crystal & case & theory & remark & result \\
\hline
clean Cu(111) & reaction Ru(EtCp)2 → C14H17Ru* + H* (by C-H scission; Ru(EtCp)2 = bis(ethylcyclopentadienyl)ruthenium) at a full inhibitor layer of trichloro(propyl)silane (bound by Si(nPr)Cl3 → SiC3H7Cl2* + Cl*; 2.0 per nm²), less one molecule per cell,, 1.48 nm² of surface per supercell & r2SCAN+rVV10 & not checked against measurements; an unconfirmed saddle; the inhibitors move aside, over an unknown barrier & energy of the transition state with respect to the separated reactants 0.04 eV; E_a from the adsorbed state 1.32 eV; transition-state destabilization by the inhibitor (positive if raised), inhibited minus uninhibited surface at their respective best sites 0.08 eV \\
a-HfO2 with an OH site density of 6.7 sites/nm² & reaction O-H* + Hf(NEtMe)4 → O-Hf(NEtMe)3* + HNEtMe (Hf(NEtMe)4 = tetrakis(ethylmethylamido)hafnium) at a full inhibitor layer of bis(dimethylamino)dimethylsilane (bound by SiMe2(NMe2)2 + H* → SiC4H12N* + C2H7N; 1.7 per nm²), 1.19 nm² of surface per supercell & ωB97M-V//r2SCAN+rVV10 & not checked against measurements; a surface atom is drawn up, over an unknown barrier; an unconfirmed saddle; one patch of a glass that a learned potential made & energy of the transition state with respect to the separated reactants 0.60 eV; E_a from the adsorbed state 1.77 eV; transition-state destabilization by the inhibitor (positive if raised), inhibited minus uninhibited surface at their respective best sites 2.85 eV \\
a-SiO2 with an OH site density of 4.1 sites/nm² & reaction O-H* + Ru(chd)(CO)3 → O-Ru(CO)3(chd·H)* (Ru(chd)(CO)3 = tricarbonyl(1,3-cyclohexadiene)ruthenium) at a full inhibitor layer of bis(dimethylamino)dimethylsilane (bound by SiMe2(NMe2)2 + H* → SiC4H12N* + C2H7N; 2.1 per nm²), 1.45 nm² of surface per supercell & r2SCAN+rVV10 & not checked against measurements; from a constrained structure, not a true saddle; one patch of a glass that a learned potential made; the slab has a lower form & energy of the transition state with respect to the separated reactants 3.75 eV; E_a from the adsorbed state 4.49 eV; transition-state destabilization by the inhibitor (positive if raised), inhibited minus uninhibited surface at their respective best sites 3.83 eV \\
clean Pt(111) & reaction Ru(tmm)(CO)3 → Ru(tmm)(CO)2* + CO* (Ru(tmm)(CO)3 = tricarbonyl(trimethylenemethane)ruthenium) at a full inhibitor layer of ethanol (bound by EtOH → C2H5O* + ½ H2; 4.2 per nm²), 1.67 nm² of surface per supercell & r2SCAN+rVV10 & not checked against measurements; the reference layer relaxed to a lower form; the top may be a constrained point on the way into the layer & energy of the transition state with respect to the separated reactants 1.18 eV; transition-state destabilization by the inhibitor (positive if raised), inhibited minus uninhibited surface at their respective best sites 4.87 eV \\
clean W(110) & reaction [C5H7O2]* + Hf(NEtMe)4 → NEtMe* + [C5H7O2]Hf(NEtMe)3* (Hf(NEtMe)4 = tetrakis(ethylmethylamido)hafnium) at a full inhibitor layer of acetylacetone (enol) (bound by Hacac → C5H7O2* + ½ H2; 2.7 per nm²), 1.48 nm² of surface per supercell & rev-vdW-DF2//r2SCAN+rVV10 & not checked against measurements; from a constrained structure, not a true saddle & energy of the transition state with respect to the separated reactants 4.35 eV; E_a from the adsorbed state 5.10 eV \\
clean Ru(0001) & reaction [CH3S]* + Ru(EtCp)2 → EtCp* + [CH3S]Ru(EtCp) (Ru(EtCp)2 = bis(ethylcyclopentadienyl)ruthenium) at a full inhibitor layer of methanethiol (bound by MeSH → CH3S* + ½ H2; 6.3 per nm²), 1.57 nm² of surface per supercell & rev-vdW-DF2//r2SCAN+rVV10 & not checked against measurements; from a constrained structure, not a true saddle & energy of the transition state with respect to the separated reactants 4.18 eV; E_a from the adsorbed state 4.66 eV \\
amorphous Si3N4 with 4.3 NH2 and 4.3 NH per nm² & reaction N-H* + MoCl5 → N-MoCl4* + HCl at a full inhibitor layer of octylphosphonic acid (bound by OctPO3H2 + NH2* → PC8H18O3* + NH3; 4.3 per nm²), less one molecule per cell,, 1.16 nm² cell & optB88-vdW//r2SCAN+rVV10 & not checked against measurements; a higher saddle may lie on the way; from a constrained structure, not a true saddle; its edge-sharing tetrahedra may be unusually reactive; one patch of a glass that a learned potential made; the reference layer relaxed to a lower form; the slab has a lower form & energy of the transition state with respect to the separated reactants 2.89 eV; E_a from the adsorbed state 3.60 eV; transition-state destabilization by the inhibitor (positive if raised), inhibited minus uninhibited surface at their respective best sites 3.91 eV \\
hydroxylated ZrO2(-111) in the monoclinic phase, with 4.5 bridging OH/nm² & reaction MoCl5 → MoCl4* + Cl* at a full inhibitor layer of acetylacetone (enol) (bound by Hacac + OH* → C5H7O2* + H2O; 3.0 per nm²), 1.33 nm² of surface per supercell & rev-vdW-DF2//r2SCAN+rVV10 & not checked against measurements; an unconfirmed saddle & energy of the transition state with respect to the separated reactants 0.60 eV; transition-state destabilization by the inhibitor (positive if raised), inhibited minus uninhibited surface at their respective best sites 3.08 eV \\
amorphous Si52N56H16 (a model of Si-rich SiN:H at 13 at.% H concentration) & reaction Si-N + H2O → Si-OH + H-N of one molecule with one Si-N bond, search over bonds of this kind, lowest result & rev-vdW-DF2 on r2SCAN+rVV10 geometries & barely checked against measurements; the glass is a bond-switching model; probably about 0.2 eV too low, to judge by coupled cluster on molecules & transition state energy E_TS (referenced to the free gas and pristine glass) -0.12 eV \\
bare TiN(100) & reaction Ru(EtCp)2 → C14H17Ru* + H* (by C-H scission, on the surface's metal atoms; Ru(EtCp)2 = bis(ethylcyclopentadienyl)ruthenium) at a full inhibitor layer of aniline (bound by aniline → C6H6N* + ½ H2; 4.5 per nm²), 1.78 nm² cell & rev-vdW-DF2//r2SCAN+rVV10 & not checked against measurements; from a constrained structure, not a true saddle & energy of the transition state with respect to the separated reactants 2.61 eV; E_a from the adsorbed state 3.11 eV; transition-state destabilization by the inhibitor (positive if raised), inhibited minus uninhibited surface at their respective best sites 2.13 eV \\
AlN(0001), with NH2 on three in four of the top Al atoms and NH3 on the rest & reaction Mo(PhEt)2 → Mo(PhEt)* + PhEt (Mo(PhEt)2 = bis(ethylbenzene)molybdenum), 1.00 nm² cell & rev-vdW-DF2//r2SCAN+rVV10 & r2SCAN+rVV10 missed its lab check on barriers; a lower path may exist; a structure isn't fully relaxed; from a constrained structure, not a true saddle; the polar slab has an unscreened field & energy of the transition state with respect to the separated reactants 0.65 eV \\
amorphous Al2O3 with 7.2 OH per nm² & reaction [C2H3O2]* + WF6 → F* + [C2H3O2]WF5* at a full inhibitor layer of acetic acid (bound by AcOH + OH* → C2H3O2* + H2O; 5.4 per nm²), 1.11 nm² cell & optB88-vdW//r2SCAN+rVV10 & not checked against measurements; an unconfirmed saddle; one patch of a glass that a learned potential made; other bonds change too; the reference layer relaxed to a lower form; the slab has a lower form & energy of the transition state with respect to the separated reactants 0.87 eV; E_a from the adsorbed state 1.31 eV \\